Calculated properties

formula & space group & case & theory & result \\
\hline
WNi4 & I4/m & -2% uniaxial strain along [100] & CHGNet 0.3.0 (machine-learned potential) & lowest optical phonon at the zone centre (negative if imaginary) 115.8 cm⁻¹ \\
monoclinic PbSn₂ZnS₄ & Cm, No. 8 & +3% biaxial (100) strain at constant perpendicular cell length & GGA-PBEsol & lowest optical phonon at the zone centre (negative if imaginary) 42.80 cm⁻¹ \\
YHfPdCu & F-43m & - & HSE & lowest optical phonon at the zone centre (negative if imaginary) 37.23 cm⁻¹ \\
cubic Ag₃VTe₄ & P4̄3m, No. 215 & - & r²SCAN & lowest optical phonon at the zone centre (negative if imaginary) 33.93 cm⁻¹ \\
hexagonal SrPt₃In₂ & P6/mmm, No. 191 & in the SrPt₃Al₂ lattice & r²SCAN & lowest optical phonon at the zone centre (negative if imaginary) 25.91 cm⁻¹ \\
InAlS3 & R3c & -4.5% uniaxial strain along [0001] & r²SCAN & lowest optical phonon at the zone centre (negative if imaginary) 90.32 cm⁻¹; mean lattice thermal conductivity at 300 K 4.101 W/(m K); lattice thermal conductivity across the c axis at 300 K 3.717 W/(m K); lattice thermal conductivity along the c axis at 300 K 4.869 W/(m K); mean lattice thermal conductivity at 300 K with a single isotope of each element 4.109 W/(m K) \\
tetragonal Sr₂CaGaN₃ & P4/mmm, No. 123 & under +3.6% shear between [110] and [001] & PET-OMat-S (machine-learned potential) & lowest optical phonon at the zone centre (negative if imaginary) 22.64 cm⁻¹ \\
tetragonal CaAuZn₂Si & I4mm, No. 107 & - & r²SCAN & lowest optical phonon at the zone centre (negative if imaginary) 86.10 cm⁻¹ \\
Ti3SnO8 & P-43m & on the lattice of Zr3SnO8 & PET-OMat-S (machine-learned potential) & lowest optical phonon at the zone centre (negative if imaginary) -213.3 cm⁻¹ \\
tetragonal MgZn₄STe₄ & I4̄, No. 82 & - & PBE0-1/3 & lowest optical phonon at the zone centre (negative if imaginary) 65.54 cm⁻¹ \\
cubic AcSCl & F4̄3m, No. 216 & biaxial ε∥ = +0.5%, (111) plane & PET-OMat-S (machine-learned potential) & lowest optical phonon at the zone centre (negative if imaginary) 141.5 cm⁻¹ \\
rhombohedral Zn₄S₂SeTe & R3m, No. 160 & - & MACE-MPA-0 (machine-learned potential) & lowest optical phonon at the zone centre (negative if imaginary) -65.18 cm⁻¹ \\
orthorhombic SiC & Cmmm, No. 65 & under an applied pressure of 3 GPa & DFT-LDA & lowest optical phonon at the zone centre (negative if imaginary) 230.2 cm⁻¹ \\
L12 MnNi3 & Pm-3m & +2% uniaxial strain along [110] & HSE & lowest optical phonon at the zone centre (negative if imaginary) 194.1 cm⁻¹ \\
tetragonal TaPd₂Ni & P4/mmm, No. 123 & -3.6% biaxial (001) strain at constant perpendicular cell length & HSE & lowest optical phonon at the zone centre (negative if imaginary) 123.3 cm⁻¹ \\
Rb2BeO2 & I4/mmm & - & BEEF-vdW & lowest optical phonon at the zone centre (negative if imaginary) 60.09 cm⁻¹ \\